Calculated properties

Q: What does DD-r²SCAN give for a pair made of lithium in an interstitial position and antisite gallium on the arsenic sublattice in gallium arsenide (GaAs) (ground-state structure at each charge state q) (remark: the spin is unsure)?
A: The E(+/0) - E<sub>VBM</sub> is 0.09 eV, the pressure derivative of the (+1/0) level position above the valence-band maximum is -18 meV/GPa and the pressure dependence of the (+1/0) level depth below E<sub>C</sub>, d(E<sub>C</sub> − E<sub>T</sub>)/dP is 132 meV/GPa.

Q: What does r²SCAN give for a pair made of antisite silicon on the hafnium sublattice and lanthanum replacing hafnium in hafnon (hafnium silicate) (charge state -1)?
A: The Bader charge of one Si atom 4.0 Å from the defect center is 3.19 e, the Bader charge of one O atom 4.1 Å from the defect center is -1.49 e and the Bader charge of one Hf atom 5.1 Å from the defect center is 2.71 e.

Task: estimate the r²SCAN ΔSCF on r²SCAN+rVV10 geometries result for a surface Zn atom (bonded to 3 O, and to Br of the adsorbate; 1.1 Å below the adsorbate-free surface's top heavy atom; one of 2 alike) beside the adsorbed product of the step O-H* + SnBr4 → O-SnBr3* + HBr on hydroxylated wurtzite ZnO(0001), with 5.6 bridging OH per nm² (coverage 0.92 per nm²) (remark: its lab check passed, but had no case like this; the slab has an unscreened polarization field; the slab's own field lowers the top's lines by roughly 0.2 eV against the substrate's; its calibration, in a metal, may not carry over; the product may have lower forms).
Answer: Zn 2p3/2 BE (vs. E<sub>vac</sub> of the adsorbate-free surface, one-point calibration to experiment) 1024.53 eV

Q: What does PBE0-D3(BJ)/SMD//B3LYP-D4 give for the aqueous cleavage of the Ti-N bond of Ti(OH)3-NHTi(OH)3 (a cluster model of the oxidised surface of a nitride of Ti) by OH⁻ (3 further explicit waters, etchant at 1 mol/L, hydrolysis) (remark: this method missed its lab check; the metal has fewer neighbors than in many solids, so may react far more easily than its film; the metal may hold too few waters; ωB97M-V's barriers on metals are below measured ones; forms with a further bridge, which can be much lower, were left out)?
A: The effective activation Gibbs energy at 25 °C (maximum rise above the lowest preceding minimum, reactants included) is 6.4 kJ/mol and the lg(k/s⁻¹) per bond from Eyring theory at 25 °C and c(etchant) = 1 mol/L is 11.7.

Task: estimate the r²SCAN+rVV10 result for the band of the C-C stretch of CH bonded to two C and Ru (the higher in wavenumber of 2 such; 2 modes per cell) at the reacting site before the step O-H* + O-Ru(C5H5)* → (O)2Ru* + CpH (earlier: RuCp2 binds at O-H and loses Cp as CpH) on SiO<sub>2</sub> (amorphous, surface OH: 4.1 nm⁻²) (1.5 nm² surface cell) (remark: one small patch, and a learned potential made the glass).
Answer: avg. bond length (stretching bonds) 1.436 angstrom and Cartesian IFC between the bonded atoms in the bond direction 27.4 eV/Å²

Q: What does LDA give for perovskite CaTiO3 with 1 La for Ca and 1 K for Ca in 8 formula units (lowest arrangement found, stress-free, space group R3, pseudocubic axes a ≤ b ≤ c) (remark: the same calculation in r2SCAN+rVV10 missed its lab check; the perovskite cell's tilts and polarity may come from its cation order; the cell is polar, so this may be a frozen ferroelectric's response)?
A: The soft-mode frequency along the a axis is 57 cm-1, the frequency of the soft mode polarized along b is 57 cm-1, the soft-mode wavenumber along c is 57 cm-1, the Δε<sub>soft</sub>/ε<sub>ion</sub> along a is 0.57, the ratio of the soft-mode dielectric strength to the ionic permittivity along b is 0.57 and the relative contribution of the soft mode to the lattice dielectric constant along c is 0.57.

Task: estimate the r²SCAN+rVV10 result for the reaction Si-Si + HBr → Si-Br + H-Si of one molecule with one Si-Si bond in hydrogenated amorphous silicon carbide (a-SiC:H, 42 at.% H, Si<sub>40</sub>C<sub>44</sub>H<sub>60</sub> cell) (at one 2.39 Å bond picked for a low transition state, for a low product and as typical, with the attacked Si bonded to 2 C and 2 Si, and the leaving Si to 1 H, 2 C and 1 Si at angles of 98°, 116° and 116° to the bond) (remark: this method missed its lab check on reaction energies; the glass is a bond-switching model).
Answer: energy of reaction from the separated gas molecule and glass, negative when energetically favored -0.41 eV

Q: What does RPBE//rev-vdW-DF2 give for the reaction Al(CH3CH(CH2)CH3)2* + Ni(tmeda)Cl2* → Al(CH3CH(CH2)CH3)2Cl* + Ni(tmeda)Cl* on Al-terminated Ni2Al3(10-11) (tmeda: tetramethylethylenediamine) (remark: this method puts whole depositions too far uphill)?
A: The Δ<sub>r</sub>E for separately adsorbed species is -0.49 eV.

Q: What does PBEsol give for the band of the antisymmetric Si-C stretch of CH3 bonded to Si (mixed with the Al-O stretch of OH bonded to two Al; rock of CH3 bonded to Si; 2 modes per cell) at the reacting site before the step O-SiMe3* + TiCl4 → O-TiCl3* + SiMe3Cl (earlier: SiMe3(NMe2) binds at O-H and loses NMe2 as HNMe2) on (0001)-oriented α-Al<sub>2</sub>O<sub>3</sub> with a hydroxylated surface (15.3 bridging OH sites/nm²) (1.4 nm² surface cell) (remark: not checked against measurements; rough, from few k-points)?
A: The absolute IR intensity A per cell (E ∥ surface, both directions summed) is 75 km/mol.

Q: What does r²SCAN+rVV10 give for the (21-30)-oriented 180° domain wall in CuBr with the wurtzite structure (IDB* wall with one kink per 2.5 unit cells, moving by kink propagation, -3% biaxial strain in the basal plane)?
A: The average bond length of Cu in the domain interior is 2.416 angstrom and the d<sub>mean</sub>(Cu) at the domain wall is 2.432 angstrom.

Q: What does r²SCAN + T-matrix give for titanium in an interstitial position in boron nitride (BN) (#216) (neutral charge state) (remark: not checked against measurements)?
A: The lowest-lying phonon scattering resonance frequency, phase-shift derived, sharp or broad is 8.5 THz.

Q: What does HSE06 give for tin replacing germanium in ordered GeSe<sub>0.75</sub>S<sub>0.25</sub> (#2) (ordered alloy, 2i site coordinated by 1 S and 2 Se, average bond length 2.53 Å, elemental reservoirs) (remark: not checked against measurements)?
A: The energy of defect formation with the Fermi level at the gap centre is -0.40 eV, the most stable charge state with the Fermi level at midgap is 0.00 e and the defect formation energy ΔH<sub>D</sub>,q (q = 0, E<sub>F</sub> = E<sub>V</sub>) is -0.40 eV.